First-principles data

1. monoclinic MnCrF4 (manganese chromium fluoride) in P2_1/c: r2SCAN+U average spin moment m_s per Mn site including the moments it induces 5 Bohr magnetons, average spin moment m_s per Cr site including the moments it induces 4 Bohr magnetons
2. Sc6BiSb2Te3 in C2/m: r2SCAN+rVV10 average imaginary part of the interband relative permittivity (800–2500 nm) 6.0
3. orthorhombic Y2ScRuGa3Ge2 in Amm2: r2SCAN real permittivity ε′ at 633 nm 11, optical dielectric constant (imaginary part, 633 nm) 19
4. IrZn4Ga in C2/c: r2SCAN R at λ = 450 nm 52 %, R at λ = 550 nm 57 %, R at λ = 633 nm 57 %, R at λ = 650 nm 57 %
5. trigonal LaInMo2O8 (lanthanum indium molybdenum oxide) in P-3m1: HSE06 theoretical E_gap 4.1 eV
6. triclinic C12H8Cl2O9Pb2S2 in P-1: HSE06 theoretical E_gap 4.0 eV
7. rhombohedral RhPt2Au intermetallic in R-3m: r2SCAN real permittivity ε′ at 633 nm -19, optical dielectric constant (imaginary part, 633 nm) 24
8. rhombohedral RbBe2ScCl8 (rubidium beryllium scandium chloride) in R-3: r2SCAN+rVV10 energy above the convex hull 31 meV atom⁻¹, E_coh per atom 4.02 eV per atom, volumetric mass density 2.59 g/cm3
9. K2ThS3 in C2/m: r2SCAN+rVV10 electron effective mass at 11° from [101] 0.80 m_e, effective electron mass in the b direction 0.89 m_e, electron effective mass at 9° from [10−1] 1.3 m_e
10. orthorhombic MgPdIn intermetallic in Pnma: r2SCAN Im ε_inter at ħω = 0.5 eV 86, Im ε_inter at ħω = 0.75 eV 45, Im ε_inter at ħω = 1 eV 27, Im ε_inter at ħω = 1.25 eV 28, Im ε_inter at ħω = 1.5 eV 26, Im ε_inter at ħω = 2 eV 14
11. hexagonal Ca3Bi2Sb (calcium bismuth antimonide) in P6_3/mcm: r2SCAN+rVV10 elastic shear modulus 19.6 GPa, modulus of elasticity in tension 50.4 GPa, Poisson's ratio ν 0.29, volumetric mass density 5.45 g/cm3, B 39.0 GPa, universal elastic anisotropy index 0.57
12. Mo2AsP3 in Cm: r2SCAN mean Mo Bader volume 13.5 Å3, mean As Bader volume 17.5 Å3, mean P Bader volume 15.8 Å3
13. trigonal Fe2Si (iron silicide) in P-3m1: r2SCAN mean Fe Bader volume 10.4 Å3, mean Si Bader volume 10.8 Å3
14. BaAg2Ge2 in I4/mmm: r2SCAN enthalpy of formation -0.4 eV per atom
15. cubic Lu4NiGa12 intermetallic in Im-3m: r2SCAN real permittivity ε′ at 633 nm -6.2, optical dielectric constant (imaginary part, 633 nm) 32
16. monoclinic Mg4Ag3Zn2 intermetallic in C2/m: r2SCAN Im ε_inter at ħω = 3 eV 5.9, Im ε_inter at ħω = 5 eV 2.0
17. orthorhombic NbFeRuIr intermetallic in Pmmm: r2SCAN largest sphere-integrated spin magnetisation 2.92 Bohr magnetons
18. triclinic BaAg2GeSe3S in P1: r2SCAN+rVV10 incompressibility 42 GPa
19. trigonal RbYMgBr6 (rubidium yttrium magnesium bromide) in P-31c: HSE06 theoretical direct gap E_g^dir 5.58 eV, theoretical energy gap including spin-orbit interaction 5.41 eV, theoretical lowest direct energy gap with spin–orbit effects 5.41 eV
20. monoclinic KNaBeF4 (potassium sodium beryllium fluoride) in P2_1/m: HSE06 theoretical E_gap 9.4 eV
21. orthorhombic CaPd5B2 (calcium palladium boride) in Immm: r2SCAN enthalpy of formation -0.4 eV per atom
22. rhombohedral Zr2Ni14Si3 (zirconium nickel silicide) in R-3m: r2SCAN plasma frequency ω_p 2.63 eV, rms band velocity at the Fermi level 2.00 ×10⁵ m/s, product of electrical resistivity ρ and carrier mean free path λ 15.9 ×10⁻¹⁶ Ω m², minimum unscreened plasma frequency 2.44 eV, max. plasma freq. 2.73 eV, ρλ along the most favorable axis 15.1 ×10⁻¹⁶ Ω m²
23. triclinic MgNi2AsO6 in P1: r2SCAN+U band-gap shift per unit pressure 2.1 meV/GPa, theoretical derivative of the band gap with respect to ln V -0.40 eV, theoretical V(∂E_g^dir/∂V) -0.63 eV, relative change in magnetic moment per unit volumetric strain, (dM/M)/(dV/V) 0.48, B 187 GPa
24. Dion–Jacobson layered perovskite CsLaNb2O7: r2SCAN + SOC VB spin splitting 0.00 meV, spin-splitting parameter α of the valence band 0.00 eV Å, conduction-band spin splitting 0.00 meV, conduction-band spin-splitting constant α 0.00 eV Å